{"formula": "Mg2La3Al7", "sg": "R-3m", "xc": "HSE", "density of states within about 0.4 eV of the Fermi energy [states/eV per atom]": 0.325}
{"formula": "PtIn2", "sg": "Fm-3m", "case": "copper-on-indium substitution, 1/16 substitution", "xc": "GGA-PBEsol", "density of states within about 0.4 eV of the Fermi energy [states/eV per atom]": 0.395}
{"formula": "ordered Sn0.375Ge0.625", "sg": "Pmm2", "xc": "HSE", "density of states within about 0.4 eV of the Fermi energy [states/eV per atom]": 0.037}
{"formula": "Fe2PtNi5", "sg": "R3m", "case": "ruthenium-on-iron substitution (next to 6 Fe and 6 Ni), 25% Ru doping", "xc": "r2SCAN+rVV10", "density of states within about 0.4 eV of the Fermi energy [states/eV per atom]": 1.040, "spin polarization near the Fermi level [%]": -59.55, "total magnetic moment per cell [Bohr magnetons]": 16.67, "max. atomic spin moment ms [Bohr magnetons]": 3.045}